First-principles data

Calculations on the reaction O-H* + Hf(NMe2)4 → O-Hf(NMe2)3* + HNMe2 (Hf(NMe2)4 = tetrakis(dimethylamido)hafnium) at a full inhibitor layer of (dimethylamino)dimethyl(octyl)silane (bound by SiMe2(nOct)(NMe2) + H* → SiC10H23* + C2H7N; 2.8 per nm²), less one molecule per cell, on amorphous SiO2 with 4.1 OH per nm² (1.45 nm² cell, gas at 10 Pa) with transition-state theory on ωB97M-V//r²SCAN+rVV10 (remark: not checked against measurements; one patch of a glass that a learned potential made; the reference layer relaxed to a lower form; the slab has a lower form; with estimated vibrations) yield a log10 of the site-normalised net rate (s⁻¹) at 150 °C, parallel reactions not considered of -2.5, a log10 of the site-normalised net rate (s⁻¹) at 250 °C, parallel reactions not considered of -3.2 and a log10 of the site-normalised net rate (s⁻¹) at 350 °C, parallel reactions not considered of -3.7.

With transition-state theory on r²SCAN+rVV10, we obtain for the reaction TiI4 → TiI3* + I* at a full inhibitor layer of butanethiol (bound by BuSH → C4H9S* + ½ H2; 5.6 per nm²) on TiN(100) (clean surface) (1.78 nm² supercell, gas pressure 10 Pa) (remark: not checked against measurements; from a constrained structure, not a true saddle; its electronic state is in doubt; the final products' energy is unknown; the inhibitors move aside, over an unknown barrier; the reference layer relaxed to a lower form; with estimated vibrations) a log10 of the site-normalised net rate (s⁻¹) at 250 °C, parallel reactions not considered of -30.6, a log10 of the site-normalised net rate (s⁻¹) at 400 °C, parallel reactions not considered of -24.1 and a log10 of the site-normalised net rate (s⁻¹) at 550 °C, parallel reactions not considered of -19.9.